Task: estimate the rev-vdW-DF2//r2SCAN+rVV10 result for the reaction O-H* + MoO2Cl2 → O-MoO2Cl* + HCl at a full inhibitor layer of 1,2-ethanedithiol (bound by ethanedithiol + OH* → C2H5S2* + H2O; 2.7 per nm²) on amorphous Al₂O₃ with 7.2×10¹⁴ OH/cm² (1.11 nm² cell) (remark: not checked against measurements; one patch of a glass that a learned potential made; the slab has a lower form).
Answer: ETS relative to the separated reactants 0.59 eV, transition-state energy relative to the adsorbed state 1.49 eV, ΔE_rxn (separated reactants → adsorbed products) 0.33 eV and reaction energy from the separated reactants to the separated products 0.33 eV

Q: What does r2SCAN+rVV10 give for the reaction Si-N + H2S → Si-SH + H-N of one molecule with one Si-N bond in amorphous SiCN:H dielectric whose H atomic fraction is 39% (represented by Si₃₆N₂₂C₂₈H₅₄) (mean over 3 typical bonds) (remark: barely checked against measurements; the glass is a bond-switching model; probably about 0.2 eV too low, to judge by coupled cluster on molecules; many such bonds gave no path; at some sites the attacked bond doesn't fully break; at some sites it includes a lasting rearrangement of the glass)?
A: The energy of the activated complex relative to the free gas and the bare glass is 1.57 eV.

Q: What does optB88-vdW//r2SCAN+rVV10 give for the reaction [C6H17N2Si]* + RuCpEt(CO)2 → [C6H17N2Si]Ru(C5H5)Et(CO)* + CO (RuCpEt(CO)2 = dicarbonyl(cyclopentadienyl)(ethyl)ruthenium) at a full inhibitor layer of bis(dimethylamino)dimethylsilane (bound by SiMe2(NMe2)2 → SiC6H17N2* + ½ H2; 1.9 per nm²) on clean Ru(0001) surface (1.57 nm² cell) (remark: not checked against measurements; an unconfirmed saddle)?
A: The ETS relative to the separated reactants is 1.55 eV and the transition-state energy relative to the adsorbed state is 2.32 eV.

Task: estimate the PBE0-D3(BJ) on r2SCAN+rVV10 geometries result for the reaction Si-O + H2O → Si-OH + H-O of one molecule with one Si-O bond in phosphosilicate glass with one P to eight Si (modelled as Si32P4O74) (at one 1.62 Å bond picked for a low transition state, with the attacked Si bonded to 4 O, and the leaving O to 2 Si at an angle of 132° to the bond) (remark: barely checked against measurements; the glass is a bond-switching model; probably about 0.2 eV too low, to judge by coupled cluster on molecules).
Answer: energy of the activated complex relative to the free gas and the bare glass 0.33 eV and ΔE‡ relative to the molecule's lowest minimum beside the bond 0.89 eV

Q: What does HSE06-D3(BJ)//r2SCAN+rVV10 give for the reaction [CHO2]* + MoCl5 → Cl* + [CHO2]MoCl4 at a full inhibitor layer of HCOOH (bound by HCOOH + NH2* → CHO2* + NH3; 4.3 per nm²) on non-crystalline Si₃N₄ with 4.3 surface NH₂ and 4.3 surface NH per square nanometer (1.16 nm² cell) (remark: not checked against measurements; its edge-sharing tetrahedra may be unusually reactive; one patch of a glass that a learned potential made; the slab has a lower form)?
A: The ETS relative to the separated reactants is 1.13 eV, the transition-state energy relative to the adsorbed state is 2.29 eV, the ΔE_rxn (separated reactants → adsorbed products) is -0.81 eV and the reaction energy from the separated reactants to the separated products is 0.44 eV.

Q: What does PBE0-D3(BJ) on r2SCAN+rVV10 geometries give for the reaction Si-N + H2O → Si-OH + H-N of one molecule with one Si-N bond in amorphous SiN:H containing 20 at.% hydrogen (modeled as Si₄₄N₆₂H₂₆) (at one 1.8 Å bond picked as typical, with the attacked Si bonded to 4 N, and the leaving N to 3 Si at angles of 113° and 140° to the bond) (remark: barely checked against measurements; the glass is a bond-switching model; probably about 0.2 eV too low, to judge by coupled cluster on molecules; the attacked bond doesn't fully break; includes a lasting rearrangement of the glass)?
A: The energy of the activated complex relative to the free gas and the bare glass is 1.91 eV.

Task: estimate the HSE06-D3(BJ)//r2SCAN+rVV10 result for the reaction [CHO2]* + HfCp(NMe2)3 → NMe2* + [CHO2]Hf(C5H5)(NMe2)2 (HfCp(NMe2)3 = (cyclopentadienyl)tris(dimethylamido)hafnium) at a full inhibitor layer of HCOOH (bound by HCOOH + OH* → CHO2* + H2O; 4.1 per nm²) on amorphous SiO₂ with 4.1×10¹⁴ OH/cm² (1.45 nm² cell) (remark: not checked against measurements; one patch of a glass that a learned potential made; the slab has a lower form).
Answer: ETS relative to the separated reactants 0.99 eV, transition-state energy relative to the adsorbed state 1.68 eV, ΔE_rxn (separated reactants → adsorbed products) -0.11 eV and reaction energy from the separated reactants to the separated products -0.63 eV

Q: What does ωB97M-V//r2SCAN+rVV10 give for the reaction O-[C3H9Si]* + Hf(NMe2)4 → O-Hf(NMe2)3* + [C3H9Si]NMe2 (Hf(NMe2)4 = tetrakis(dimethylamido)hafnium) at a full inhibitor layer of (dimethylamino)trimethylsilane (bound by SiMe3(NMe2) + H* → SiC3H9* + C2H7N; 2.5 per nm²), less one molecule per cell, on amorphous HfO₂ with 6.7×10¹⁴ OH/cm² (1.19 nm² cell) (remark: not checked against measurements; from a constrained structure, not a true saddle; one patch of a glass that a learned potential made; other bonds change too)?
A: The ETS relative to the separated reactants is 0.38 eV and the transition-state energy relative to the adsorbed state is 1.53 eV.